Calculated properties

| crystal | space group | system | method | result |
|---|---|---|---|---|
| Ca2RhIrSi2 | Ibam, orthorhombic | - | DFT (r2SCAN) | electric field gradient V_zz at Ir 5.76 ×10²¹ V/m²; electric field gradient asymmetry η at the iridium nucleus 0.37; Ir quadrupolar coupling constant C_Q (absolute value) 114 MHz; Ir NQR frequency ν_NQR (highest line) 58.1 MHz |
| BaMgAuZn2 | Imm2, orthorhombic | - | DFT (r2SCAN) | electric field gradient V_zz at Au -16.8 ×10²¹ V/m²; electric field gradient asymmetry η at the gold nucleus 0.86; Au quadrupolar coupling constant C_Q (absolute value) 222 MHz; Au NQR frequency ν_NQR (highest line) 124 MHz |
| Pt2AuZn5 | I4/mmm, tetragonal | - | DFT (r2SCAN) | electric field gradient V_zz at Pt -3.29 ×10²¹ V/m²; electric field gradient asymmetry η at the platinum nucleus 0.00; electric field gradient V_zz at Au -10.5 ×10²¹ V/m²; electric field gradient asymmetry η at the gold nucleus 0.00; Au quadrupolar coupling constant C_Q (absolute value) 139 MHz; Au NQR frequency ν_NQR (highest line) 69.4 MHz |
| Sr2NiIrZn6 | R-3m, rhombohedral | - | DFT (r2SCAN) | electric field gradient V_zz at Ir 3.49 ×10²¹ V/m²; electric field gradient asymmetry η at the iridium nucleus 0.03; Ir quadrupolar coupling constant C_Q (absolute value) 68.9 MHz; Ir NQR frequency ν_NQR (highest line) 34.4 MHz |
| La6RuSn2 | P-62m, hexagonal | 119Sn Mössbauer resonance | DFT (r2SCAN) | electric field gradient V_zz at Sn -1.66 ×10²¹ V/m² |
| NbV2Pt9 | P4/mmm, tetragonal | - | DFT (r2SCAN) | electric field gradient V_zz at V 0.20 ×10²¹ V/m² |
| Mg2Hf3Pt3 | P63/mcm | - | DFT (r2SCAN) | electric field gradient V_zz at Hf -10.6 ×10²¹ V/m²; Hf quadrupolar coupling constant C_Q (absolute value) 866 MHz; Hf NQR frequency ν_NQR (highest line) 168 MHz; electric field gradient V_zz at Pt 12.4 ×10²¹ V/m² |
| Ba5Mg4Au4 | I4/m | - | DFT (r2SCAN) | electric field gradient V_zz at Au 16.3 ×10²¹ V/m²; electric field gradient asymmetry η at the gold nucleus 0.43 |
| YNiPt | P-62m | - | DFT (r2SCAN) | electric field gradient V_zz at Pt -18.4 ×10²¹ V/m²; electric field gradient asymmetry η at the platinum nucleus 0.35 |
| Li8AuCd3 | Cm, monoclinic | - | DFT (r2SCAN) | electric field gradient V_zz at Au 7.99 ×10²¹ V/m²; electric field gradient asymmetry η at the gold nucleus 0.56; Au quadrupolar coupling constant C_Q (absolute value) 106 MHz; Au NQR frequency ν_NQR (highest line) 55.5 MHz |
| VIrGa | Cmcm, orthorhombic | - | DFT (r2SCAN) | electric field gradient V_zz at Ir -5.06 ×10²¹ V/m²; electric field gradient asymmetry η at the iridium nucleus 0.49 |
| Pr3Os | Pnma, orthorhombic | - | DFT (r2SCAN) | electric field gradient V_zz at Os 13.7 ×10²¹ V/m²; electric field gradient asymmetry η at the osmium nucleus 0.69; Os quadrupolar coupling constant C_Q (absolute value) 285 MHz; Os NQR frequency ν_NQR (highest line) 153 MHz |
| SrIr2Ga3 | Cmcm, orthorhombic | - | DFT (r2SCAN) | electric field gradient V_zz at Ir -21.6 ×10²¹ V/m²; electric field gradient asymmetry η at the iridium nucleus 0.13 |
| Ag5AuF4 | Cm, monoclinic | - | DFT (r2SCAN) | electric field gradient V_zz at Au 19.2 ×10²¹ V/m²; electric field gradient asymmetry η at the gold nucleus 0.37; Au quadrupolar coupling constant C_Q (absolute value) 255 MHz; Au NQR frequency ν_NQR (highest line) 130 MHz |
| Mg2RhIr2Zn5 | P4/mbm, tetragonal | - | DFT (r2SCAN) | electric field gradient V_zz at Ir -9.36 ×10²¹ V/m²; electric field gradient asymmetry η at the iridium nucleus 0.70; Ir quadrupolar coupling constant C_Q (absolute value) 185 MHz; Ir NQR frequency ν_NQR (highest line) 99.6 MHz |
| La6Y5Mg | Immm | - | DFT (r2SCAN) | electric field gradient V_zz at Mg 0.50 ×10²¹ V/m²; electric field gradient asymmetry η at the magnesium nucleus 0.06; Mg quadrupolar coupling constant C_Q (absolute value) 2.40 MHz; Mg NQR frequency ν_NQR (highest line) 0.720 MHz |
| SrPtZn2 | R3m, rhombohedral | - | DFT (r2SCAN) | electric field gradient V_zz at Pt 26.0 ×10²¹ V/m²; electric field gradient asymmetry η at the platinum nucleus 0.00 |
| CaIr2In3 | Cmcm, orthorhombic | - | DFT (r2SCAN) | electric field gradient V_zz at Ir -18.4 ×10²¹ V/m²; electric field gradient asymmetry η at the iridium nucleus 0.18 |
| HfTi2Ir | Immm | - | DFT (r2SCAN) | electric field gradient V_zz at Ir 22.1 ×10²¹ V/m²; electric field gradient asymmetry η at the iridium nucleus 0.20; Ir quadrupolar coupling constant C_Q (absolute value) 436 MHz; Ir NQR frequency ν_NQR (highest line) 219 MHz |
| Hf2Pt9Cu | P4/mmm, tetragonal | - | DFT (r2SCAN) | electric field gradient V_zz at Hf -1.32 ×10²¹ V/m²; Hf quadrupolar coupling constant C_Q (absolute value) 108 MHz; Hf NQR frequency ν_NQR (highest line) 23.1 MHz |
| Sc4Pt2Cu | R-3m | - | DFT (r2SCAN) | electric field gradient V_zz at Pt 1.72 ×10²¹ V/m²; electric field gradient asymmetry η at the platinum nucleus 0.00 |
| FeCoIr | I4mm, tetragonal | - | DFT (r2SCAN) | electric field gradient V_zz at Ir 2.96 ×10²¹ V/m²; electric field gradient asymmetry η at the iridium nucleus 0.00; Ir quadrupolar coupling constant C_Q (absolute value) 58.4 MHz; Ir NQR frequency ν_NQR (highest line) 29.2 MHz |
| Sr2AgAuP2 | P-6m2, hexagonal | - | DFT (r2SCAN) | electric field gradient V_zz at Au 52.8 ×10²¹ V/m²; electric field gradient asymmetry η at the gold nucleus 0.00; Au quadrupolar coupling constant C_Q (absolute value) 699 MHz; Au NQR frequency ν_NQR (highest line) 349 MHz |
| Sr3IrGa | Pmmn, orthorhombic | - | DFT (r2SCAN) | electric field gradient V_zz at Ir 10.5 ×10²¹ V/m²; electric field gradient asymmetry η at the iridium nucleus 0.71; Ir quadrupolar coupling constant C_Q (absolute value) 207 MHz; Ir NQR frequency ν_NQR (highest line) 112 MHz |